Relaxed structures from a DFT study of SF6 adsorbed on fluorinated bixbyite In2O3(111), with 3.4 bridging F per nm²

They can include metastable forms and reference structures, such as a clean host or a free molecule. Learned potentials proposed many of the starting structures, and made any amorphous part.

A slab (F18In48O66S), relaxed in r2SCAN+rVV10 with the first 43 atoms held:
133
Lattice="14.3236 0 0 -7.1618 12.4046 0 0 0 30" pbc="T T F"
F 4.151 0.143 5.001
F 12.12 3.526 5
F 5.206 8.733 5
F -0.077 6.39 5.285
F 1.662 9.144 5.285
F -1.592 9.274 5.285
O 3.451 6.006 5.653
O -3.689 6.41 5.653
O 0.231 12.391 5.653
O 8.844 3.03 5.839
O 5.36 3.228 5.839
O 7.274 6.145 5.839
O 10.521 0.148 5.889
O 2.026 3.216 5.889
O 8.93 9.039 5.889
In -1.907 5.341 6.19
In 3.485 8.084 6.189
In -1.586 11.382 6.19
In 3.672 1.929 6.34
In 7.034 1.99 6.258
In 10.812 2.217 6.339
In 9.079 5.097 6.258
In 5.365 5.315 6.258
In 6.994 8.256 6.339
In -0.003 8.269 6.433
In 1.715 5.209 6.535
In -3.512 8.311 6.535
In 1.789 11.287 6.535
In 0.351 2.24 6.654
In -5.401 10.977 6.654
In 5.042 11.591 6.654
O 1.878 0.639 6.799
O 12.827 1.309 6.797
O 6.772 10.455 6.797
O -0.246 4.362 7.107
O 3.502 10.012 7.106
O -3.265 10.432 7.107
O 5.278 0.785 7.202
O 11.001 4.179 7.202
O 5.2 7.438 7.201
O -1.668 7.31 7.318
O 1.661 7.307 7.317
O -0.001 10.191 7.318
O 7.312 2.246 8.328
O 5.447 4.946 8.329
O 8.716 5.209 8.328
O 10.553 1.845 8.536
O 3.48 2.339 8.536
O 7.445 8.218 8.535
O 1.934 4.872 8.707
O -3.913 8.29 8.707
O 1.971 11.644 8.708
O 0.293 2.021 8.835
O -5.561 11.137 8.834
O 5.26 11.65 8.834
In 2.06 0.867 9.154
In 5.42 1.287 9.208
In 12.538 1.352 9.155
In 10.493 4.049 9.208
In 5.562 7.064 9.207
In 6.88 10.184 9.152
In 0 4.138 9.313
In -3.581 10.332 9.312
In 3.573 10.336 9.313
In 7.158 4.134 9.367
In 8.757 1.204 9.465
In 3.823 4.214 9.464
In 1.783 6.92 9.47
In 8.897 6.981 9.463
In -2.065 7.397 9.471
In 0.274 10.49 9.473
O -0.296 6.248 9.786
O 1.896 9.023 9.788
O -1.605 9.54 9.783
O -1.927 3.396 9.933
O 5.181 9.04 9.929
O -3.261 12.373 9.932
O 6.879 0.05 10.126
O 10.834 5.93 10.122
O 3.76 6.419 10.124
O 5.598 3.042 10.38
O 8.884 3.326 10.38
O 6.993 6.032 10.38
O 1.664 0.965 11.298
O 12.653 0.96 11.299
O 7.163 10.478 11.297
O 9.127 0.845 11.467
O 0.254 3.932 11.519
O 3.33 4.074 11.466
O 9.022 7.479 11.466
O -3.888 10.217 11.517
O 3.627 10.659 11.521
O 1.488 6.969 11.825
O -1.887 7.625 11.789
O 0.38 10.214 11.814
In -0.354 6.039 11.972
In 2.11 9.081 11.976
In -1.761 9.687 11.97
In -1.706 3.063 12.1
In 5.364 9.395 12.096
In -3.66 12.349 12.098
In 14.322 -0.001 12.164
In 7.333 0.007 12.319
In 3.503 6.045 12.319
In 10.644 6.345 12.315
In 10.843 0.183 12.443
In 1.897 2.922 12.444
In 8.743 9.298 12.442
In 8.96 2.956 12.46
In 5.24 3.162 12.46
In 7.279 6.282 12.46
O 3.799 8.12 12.739
O -2.02 5.062 12.754
O -1.775 11.621 12.753
O 7.055 2.111 12.877
O 8.961 5.052 12.875
O 5.465 5.232 12.877
O 3.668 1.839 13.01
O 10.893 2.259 13.008
O 6.923 8.306 13.012
F 0.06 1.883 13.329
F -5.562 11.409 13.328
F 5.499 11.516 13.33
F 2.179 4.752 13.644
F -4.124 8.145 13.637
F 1.958 11.92 13.648
F -0.533 8.264 14.261
F 1.556 8.962 14.663
F -0.18 10.263 15.172
S 0.246 8.804 15.555
F 0.67 7.332 15.884
F -1.056 8.633 16.403
F 1.028 9.333 16.797

A slab (F18In48O66S), relaxed in r2SCAN+rVV10 with the first 43 atoms held:
133
Lattice="14.3236 0 0 -7.1618 12.4046 0 0 0 30" pbc="T T F"
F 4.151 0.143 5.001
F 12.12 3.526 5
F 5.206 8.733 5
F -0.077 6.39 5.285
F 1.662 9.144 5.285
F -1.592 9.274 5.285
O 3.451 6.006 5.653
O -3.689 6.41 5.653
O 0.231 12.391 5.653
O 8.844 3.03 5.839
O 5.36 3.228 5.839
O 7.274 6.145 5.839
O 10.521 0.148 5.889
O 2.026 3.216 5.889
O 8.93 9.039 5.889
In -1.907 5.341 6.19
In 3.485 8.084 6.189
In -1.586 11.382 6.19
In 3.672 1.929 6.34
In 7.034 1.99 6.258
In 10.812 2.217 6.339
In 9.079 5.097 6.258
In 5.365 5.315 6.258
In 6.994 8.256 6.339
In -0.003 8.269 6.433
In 1.715 5.209 6.535
In -3.512 8.311 6.535
In 1.789 11.287 6.535
In 0.351 2.24 6.654
In -5.401 10.977 6.654
In 5.042 11.591 6.654
O 1.878 0.639 6.799
O 12.827 1.309 6.797
O 6.772 10.455 6.797
O -0.246 4.362 7.107
O 3.502 10.012 7.106
O -3.265 10.432 7.107
O 5.278 0.785 7.202
O 11.001 4.179 7.202
O 5.2 7.438 7.201
O -1.668 7.31 7.318
O 1.661 7.307 7.317
O -0.001 10.191 7.318
O 7.312 2.249 8.328
O 5.448 4.946 8.328
O 8.718 5.211 8.328
O 10.553 1.845 8.535
O 3.479 2.339 8.537
O 7.444 8.218 8.536
O 1.934 4.872 8.708
O -3.913 8.29 8.707
O 1.971 11.646 8.707
O 0.293 2.021 8.835
O -5.561 11.137 8.835
O 5.261 11.649 8.834
In 2.06 0.867 9.155
In 5.419 1.289 9.208
In 12.538 1.351 9.153
In 10.495 4.052 9.208
In 5.563 7.064 9.207
In 6.879 10.183 9.154
In 0 4.139 9.314
In -3.581 10.331 9.313
In 3.574 10.336 9.311
In 7.16 4.135 9.367
In 8.757 1.206 9.463
In 3.824 4.215 9.464
In 1.783 6.919 9.472
In 8.897 6.983 9.464
In -2.064 7.397 9.471
In 0.274 10.491 9.471
O -0.3 6.247 9.787
O 1.899 9.021 9.782
O -1.606 9.533 9.786
O -1.927 3.395 9.93
O 5.18 9.038 9.932
O -3.26 12.371 9.933
O 6.877 0.053 10.122
O 10.837 5.935 10.125
O 3.764 6.419 10.126
O 5.598 3.044 10.38
O 8.886 3.329 10.38
O 6.994 6.033 10.379
O 1.663 0.963 11.299
O 12.652 0.959 11.298
O 7.161 10.478 11.299
O 9.125 0.849 11.465
O 0.253 3.931 11.522
O 3.328 4.074 11.465
O 9.022 7.48 11.466
O -3.887 10.214 11.52
O 3.626 10.66 11.517
O 1.491 6.964 11.81
O -1.876 7.628 11.825
O 0.384 10.223 11.788
In -0.356 6.034 11.976
In 2.105 9.082 11.969
In -1.757 9.689 11.972
In -1.711 3.059 12.097
In 5.357 9.395 12.099
In -3.659 12.346 12.099
In 7.159 12.403 12.163
In 7.332 0.011 12.314
In 3.499 6.046 12.319
In 10.641 6.345 12.319
In 10.84 0.181 12.442
In 1.897 2.919 12.443
In 8.739 9.298 12.443
In 8.96 2.956 12.459
In 5.238 3.164 12.459
In 7.276 6.281 12.459
O -2.032 5.052 12.741
O 3.783 8.127 12.755
O -1.771 11.619 12.756
O 7.053 2.114 12.875
O 8.958 5.052 12.877
O 5.46 5.235 12.876
O 3.669 1.837 13.008
O 10.89 2.253 13.012
O 6.916 8.304 13.009
F 0.06 1.88 13.33
F -5.564 11.408 13.329
F 5.496 11.515 13.329
F 2.187 4.744 13.648
F -4.146 8.138 13.648
F 1.95 11.905 13.637
F 0.144 8.722 14.22
F -0.044 6.531 14.648
F -1.631 7.943 15.309
S -0.082 7.846 15.545
F 1.471 7.753 15.72
F -0.116 9.156 16.396
F -0.305 6.972 16.817

A slab (F18In48O66S), relaxed in r2SCAN+rVV10 with the first 43 atoms held:
133
Lattice="14.3236 0 0 -7.1618 12.4046 0 0 0 30" pbc="T T F"
F 4.151 0.143 5.001
F 12.12 3.526 5
F 5.206 8.733 5
F -0.077 6.39 5.285
F 1.662 9.144 5.285
F -1.592 9.274 5.285
O 3.451 6.006 5.653
O -3.689 6.41 5.653
O 0.231 12.391 5.653
O 8.844 3.03 5.839
O 5.36 3.228 5.839
O 7.274 6.145 5.839
O 10.521 0.148 5.889
O 2.026 3.216 5.889
O 8.93 9.039 5.889
In -1.907 5.341 6.19
In 3.485 8.084 6.189
In -1.586 11.382 6.19
In 3.672 1.929 6.34
In 7.034 1.99 6.258
In 10.812 2.217 6.339
In 9.079 5.097 6.258
In 5.365 5.315 6.258
In 6.994 8.256 6.339
In -0.003 8.269 6.433
In 1.715 5.209 6.535
In -3.512 8.311 6.535
In 1.789 11.287 6.535
In 0.351 2.24 6.654
In -5.401 10.977 6.654
In 5.042 11.591 6.654
O 1.878 0.639 6.799
O 12.827 1.309 6.797
O 6.772 10.455 6.797
O -0.246 4.362 7.107
O 3.502 10.012 7.106
O -3.265 10.432 7.107
O 5.278 0.785 7.202
O 11.001 4.179 7.202
O 5.2 7.438 7.201
O -1.668 7.31 7.318
O 1.661 7.307 7.317
O -0.001 10.191 7.318
O 7.313 2.246 8.328
O 5.45 4.945 8.328
O 8.718 5.21 8.328
O 10.554 1.845 8.535
O 3.48 2.339 8.536
O 7.445 8.218 8.536
O 1.935 4.872 8.707
O -3.913 8.29 8.708
O 1.971 11.645 8.707
O 0.293 2.021 8.834
O -5.561 11.136 8.835
O 5.26 11.649 8.834
In 2.06 0.867 9.153
In 5.42 1.286 9.208
In 12.538 1.352 9.154
In 10.495 4.051 9.208
In 5.566 7.064 9.207
In 6.879 10.184 9.154
In -0.001 4.139 9.311
In -3.58 10.332 9.314
In 3.573 10.336 9.312
In 7.16 4.133 9.367
In 8.758 1.205 9.464
In 3.825 4.215 9.463
In 1.783 6.919 9.47
In 8.897 6.982 9.465
In -2.064 7.398 9.473
In 0.273 10.49 9.471
O -0.302 6.246 9.782
O 1.894 9.026 9.786
O -1.605 9.537 9.789
O -1.928 3.396 9.933
O 5.179 9.039 9.932
O -3.261 12.372 9.931
O 6.88 0.048 10.125
O 10.836 5.932 10.127
O 3.767 6.419 10.122
O 5.599 3.041 10.38
O 8.886 3.328 10.38
O 6.996 6.032 10.379
O 1.663 0.965 11.298
O 12.652 0.96 11.299
O 7.161 10.479 11.298
O 9.126 0.847 11.465
O 0.254 3.931 11.517
O 3.331 4.074 11.465
O 9.023 7.482 11.466
O -3.887 10.217 11.522
O 3.625 10.66 11.52
O 1.497 6.957 11.787
O -1.878 7.628 11.81
O 0.379 10.212 11.825
In -0.351 6.037 11.969
In 2.104 9.078 11.972
In -1.761 9.692 11.978
In -1.706 3.063 12.1
In 5.357 9.396 12.099
In -3.66 12.353 12.098
In 14.321 0 12.163
In 7.333 0.013 12.319
In 3.503 6.046 12.314
In 10.646 6.348 12.319
In 10.842 0.184 12.443
In 1.896 2.924 12.442
In 8.739 9.299 12.443
In 8.961 2.958 12.46
In 5.24 3.163 12.459
In 7.28 6.282 12.459
O -1.773 11.634 12.744
O -2.018 5.061 12.756
O 3.784 8.125 12.755
O 7.056 2.117 12.877
O 8.963 5.054 12.876
O 5.463 5.236 12.875
O 3.665 1.843 13.012
O 10.893 2.26 13.009
O 6.916 8.305 13.008
F 0.058 1.885 13.328
F -5.566 11.41 13.329
F 5.497 11.516 13.329
F 2.169 4.761 13.637
F -4.146 8.136 13.646
F 1.957 11.927 13.648
F 0.364 7.933 14.238
F -1.492 9.11 14.664
F 0.503 9.923 15.221
S -0.273 8.599 15.55
F -1.05 7.267 15.822
F 0.939 8.083 16.391
F -0.912 9.259 16.811
